DFT results

[r2SCAN-D4/SMD//B3LYP-D4] aqueous oxidation of the Si-Sb bond of SiH2(OH)-SbH2 (a cluster model of antimony-doped silicon) by ClO⁻, 3 further explicit waters, etchant at 1 mol/L, a second alternative to the lowest path found, multistep oxidation (remark: this method missed its lab check; only the oxidant's O transfer was searched, and its Cl transfer may be much faster): overall free-energy barrier ΔG‡ (25 °C, largest climb from the reactants or any earlier minimum) = 39.0 kJ/mol
[TASK] interstitial O atom in the vicinity of the a-HfO₂/a-In₂O₃ interface, 5.0 Å into the amorphous In2O3 from interface 2, bonded to 2 In + 1 O at charge +2, bonded to 3 In at charge -2 (remark: one site in one model; the glass itself may hold the carrier; includes a wider rearrangement of the stack; the defect moves or rebonds away from this site; not converged with the cell's size; the same calculation in HSE06 missed its lab check): E(0/-2) − EV, with EV of amorphous In₂O₃ = 1.43 eV
[r2SCAN] an extra La atom in amorphous Ru46W28N26, relaxed from the largest voids, mean over sites (remark: not checked against measurements; a learned potential made the glass; an estimate, as the glass settled further at some sites): solution energy referenced to bulk La = -2.16 eV
[r2SCAN on r2SCAN+rVV10 geometries] OH-terminated amorphous Ta₂O₅ (4.7 OH nm⁻²), adsorbed product of the step O-H* + ZrCp(NMe2)3 → O-Zr(C5H5)(NMe2)2* + HNMe2, coverage 0.79 per nm² (remark: one small patch, and a learned potential made the glass; the surface is metastable, as it has a lower form; the product may have lower forms): vacuum-level shift upon adsorption (vs. the adsorbate-free surface) = -0.47 eV
[rev-vdW-DF2] bare Mo(110), band of the symmetric Mo-Si stretch of SiH bonded to three Mo (one mode per cell) at the reacting site after the step SiH3(NiPr2) → SiH3* + NiPr2*, 1.1 nm² cell (remark: the product may have lower forms): average length of the stretching bonds = 2.542 Å
[harmonic transition-state theory on r2SCAN+rVV10//rev-vdW-DF2] the reaction Ti(cyclo[CCHCHCHCH])(CH3)2(Cp)* → Ti(CH3)2(Cp)* + cyclo[CCHCHCHCH]* on Si-terminated TiSi(210) (axes b < c < a) (remark: the same calculation in rev-vdW-DF2 missed its lab check on barriers; an adsorbate's ring lies on the surface, and has nearly left its metal): log10 kf(200 °C) in s⁻¹ = 1.3, log10 kf(300 °C) in s⁻¹ = 3.2, log10 kf(400 °C) in s⁻¹ = 4.5
[ωB97M(2) with measured sublimation enthalpies] the reaction Co(EtCp)2(g) + 28/3 O3(g) → Co(s) + 14 CO2(g) + 9 H2(g) (remark: the same calculation in ωB97M-V missed its lab check): reaction enthalpy at 298 K = -73.88 eV
[RPBE//r2SCAN+rVV10] NiF₂(110), reaction Ni(Me2amd)2* → Ni vacancy + Ni(Me2amd)2(g) (Me2amd = N,N'-dimethylacetamidinate) at a top Ni atom (originally bonded to 5 F), 1.20 nm² cell (remark: not checked against measurements; crowded by its periodic images): energy to desorb the etch product = -0.16 eV
[r2SCAN] excess Ni atom dissolved in OSG (SiCOH) with 1 methyl : 3 Si, charge 0, mean over cells' lowest sites (remark: not checked against measurements; the glass is a bond-switching model): solution energy referenced to bulk Ni = 2.94 eV, insertion energy relative to an isolated Ni atom = -1.65 eV
[r2SCAN on HSE06 geometries] cubic boron nitride, C-for-B substitution paired with a S-for-N substitution (CB–SN), charge +1, spin 1/2, about C3v symmetry, nucleus: N with 4 B at 1.54 to 1.56 Å, 3.68 Å from the atom with the most spin, mean of 3 alike: e²Qq/h (¹⁴N) = -0.14 MHz, net unpaired spin inside the atomic Voronoi polyhedron = 0.005 electrons
[HSE06] cubic diamond (carbon), substitutional Na (NaC), charge -1, spin 1, about C2v symmetry, nucleus: C with 4 C at 1.52 to 1.55 Å, 2.25 Å from the atom with the most spin, mean of 4 alike: ¹³C hyperfine A-tensor eigenvalue closest to zero = 18.1 MHz, intermediate-magnitude principal value of the ¹³C hyperfine tensor = 18.3 MHz, largest-magnitude principal value of the ¹³C hyperfine tensor = 25.3 MHz, part of the ¹³C hyperfine constant a_iso due to core-electron spin polarization = -1.88 MHz
[PBE0-D3(BJ) on r2SCAN+rVV10 geometries] amorphous In2O3, reaction In-O + NH3 → In-NH2 + H-O of one molecule with one In-O bond, at one 2.1 Å bond picked for a low transition state, with the attacked In bonded to 5 O, and the leaving O to 4 In at angles of 109°, 122° and 123° to the bond (remark: a learned potential made the glass): calculated Eg(Γ) before the molecule arrives = 2.79 eV, calculated Eg (supercell, Γ, pre-reaction complex) = 2.99 eV, calculated Eg(Γ) of the product cell = 2.97 eV